Computed values

Cu2PtNiAl4 (P4/mmm) by hybrid DFT (HSE06) => formation energy per atom -0.60 eV per atom